| crystal | space group | case | functional | remark | result |
|---|---|---|---|---|---|
| KV3O8 | P21/m | - | r²SCAN+rVV10 | - | E_compound − E_competing phases -8 meV atom⁻¹ |
| GaGeTe | R-3m | - | DFT-HSE06 | - | computed smallest direct gap 0.91 eV; computed electronic band gap Eg with SOC included 0.82 eV |
| Mn2ScTaO6 | R3 | - | r²SCAN+U | - | largest local moment 4.19 μ_B; saturation magnetic polarisation Js 0.00 T; ferromagnetic stabilization energy relative to the lowest competing magnetic order -24 meV per magnetic atom |
| Li2Zr5O2 | R3m | - | DFT-r2SCAN | - | net spin moment 0.00 μB per atom |
| Cd3ZnS4 | P-43m | - | DFT-r2SCAN | - | ΔHf -0.84 eV per atom |
| KCa4Fe2TiSbO11 | P21 | - | DFT-r2SCAN | - | largest local moment 3.84 μ_B; saturation magnetic polarisation Js 0.00 T; ferromagnetic stabilization energy relative to the lowest competing magnetic order -148 meV per magnetic atom |
| Co2NiPt3 | C2/m | (001) face, slab: large | DFT-r2SCAN | - | Ead of O using r²SCAN 1.43 eV |
| Tl3BiSe3 | R3m | (10-11) face | DFT-r2SCAN | - | specific surface energy 0.15 J/m2 |
| LiTa3O8 | P21/c | - | DFT-HSE06 | - | computed smallest direct gap 5.33 eV; computed electronic band gap Eg with SOC included 5.23 eV; density ρ 8.18 g cm⁻³; E_compound − E_competing phases -6 meV atom⁻¹ |
| In2(CN2)3 | P321 | - | DFT-r2SCAN | - | atomic volume 13.9 Å3/atom |
| Ti18O17N13 | Amm2 | (010) face | DFT-r2SCAN | - | specific surface energy 1.00 J/m2 |
| AlSiS3 | P-1 | - | optB86b-vdW | - | density ρ 2.28 g cm⁻³; E_compound − E_competing phases 99 meV atom⁻¹ |
| RaMn4FeGe2Sb | P4/mmm | - | DFT-r2SCAN | the magnetic order is undecided | net spin moment 0.00 μB per atom |
| RaSi2S5 | I-42d | - | DFT-r2SCAN | - | elastic shear modulus 15 GPa; E 38 GPa |
| Sr3Ca3CuNi4O15 | C2 | - | DFT-r2SCAN | - | largest local moment 0.59 μ_B; saturation magnetic polarisation Js 0.00 T; ferromagnetic stabilization energy relative to the lowest competing magnetic order -4 meV per magnetic atom |
| GdZn7Ni12O31F | Cm | - | r²SCAN+U | - | ΔHf -1.18 eV per atom |